DFT results

Formula & System & Method & Remark & Result \\
\hline
a-SiO2 with an OH site density of 4.1 sites/nm² & reaction O-H* + RuCpEt(CO)2 → O-Ru(C5H5)(CO)2* + C2H6 (RuCpEt(CO)2 = dicarbonyl(cyclopentadienyl)(ethyl)ruthenium) at a full inhibitor layer of (dimethylamino)trimethylsilane (bound by SiMe3(NMe2) + H* → SiC3H9* + C2H7N; 2.8 per nm²), less one molecule per cell,, simulation cell cross-section 1.45 nm² & r²SCAN+rVV10 & a spectator ligand has slipped on or left its metal; one patch of a glass that a learned potential made; the slab has a lower form & Bader charge of the reacting O atom at the transition state -1.45 e; Bader charge of the reacting H atom at the transition state 0.49 e; Bader charge of the reacting Ru atom at the transition state 1.00 e; Bader charge of the reacting C atom at the transition state -0.39 e \\
amorphous HfO2 with 6.7 OH per nm² & reaction O-H* + MoO2Cl2 → O-MoO2Cl* + HCl at a full inhibitor layer of trimethoxy(propyl)silane (bound by Si(nPr)(OMe)3 + H* → SiC5H13O2* + CH4O; 2.5 per nm²), less one molecule per cell,, 1.19 nm² cell & r²SCAN+rVV10 & an unconfirmed saddle; one patch of a glass that a learned potential made & Bader charge of the reacting O atom at the transition state -1.12 e; Bader charge of the reacting H atom at the transition state 0.55 e; Bader charge of the reacting Mo atom at the transition state 2.58 e; Bader charge of the reacting Cl atom at the transition state -0.64 e \\
a-Al2O3 with an OH site density of 7.2 sites/nm² & reaction Mo(CO)6 → Mo(CO)5* + CO at a full inhibitor layer of benzenethiol (bound by PhSH + OH* → C6H5S* + H2O; 2.7 per nm²), simulation cell cross-section 1.11 nm² & r²SCAN+rVV10 & an unconfirmed saddle; one patch of a glass that a learned potential made; the slab has a lower form & Bader charge of the reacting O atom at the transition state -1.67 e; Bader charge of the reacting Mo atom at the transition state 1.47 e; Bader charge of the reacting C atom at the transition state 1.05 e \\